First-principles data

Compound	System	Method	Remark	O Bader charge (ground state) [e]	O Bader charge (core-hole state, incl. hole charge) [e]
α-cristobalite SiO₂(101) slab with single (Q3) silanols at a coverage of 4.9 nm⁻²	surface O atom (bonded to H and Si, and to W of the adsorbate; donating an H bond to O; 0.3 Å below the adsorbate-free surface's top heavy atom) beside the adsorbed product of the step O-WF5* + Si2H6 → O-WHF4* + SiH2(SiH3)F (earlier: WF6 binds at O-H and loses F as HF), at a coverage of 0.61/nm²	r²SCAN on r²SCAN+rVV10 geometries	the product may have lower forms	-1.48	-1.04